First-principles data

- In$_{6}$Ga$_{6}$AsP$_{2}$Sb$_{9}$ in P1, triclinic: DFT-HSE06 (remark: doubtful: it includes the strain energy of another functional's geometry) mixing enthalpy with respect to Cm In$_{2}$Ga$_{2}$AsSb$_{3}$ and Cm In$_{2}$Ga$_{2}$PSb$_{3}$ -0.307 meV atom⁻¹